{"formula": "Cu₂BeSnTe₄(101) surface", "sg": "I4̄, #82", "xc": "DFT (r2SCAN)", "surface energy per unit area [J/m^2]": 0.4}
{"formula": "Ag₂MnSiS₄(101) surface", "sg": "I4̄, #82", "xc": "DFT (r2SCAN)", "surface energy per unit area [J/m^2]": 0.5}